| Crystal | System | Theory | Remark | Reaction energy of the ligand's uptake [eV] |
|---|---|---|---|---|
| fluorinated (-111) surface of monoclinic HfO2 with 18.3 F atoms per nm² | reaction Hf(CO)* + CO(g) → Hf(CO)2* at a top Hf atom (originally bonded to 6 F; already out on the surface, 6.3 Å from its lattice site), in a rebuilt form of the surface, 1.31 nm² cell | HSE06-D3(BJ)//r2SCAN+rVV10 | not checked against measurements; a state may be metastable; the surface has many rebuilt forms, and lower ones may exist; the surface is metastable, as it has a lower form | -0.34 |